Simulation summary

CoLa16Ni7O32 [P2/m] was studied in r²SCAN+U, where its net magnetic moment equals 0.02 μB/atom.
Cu4GaLa [Cmmm] was studied in DFT-r2SCAN, where its net magnetic moment equals 0.00 μB/atom.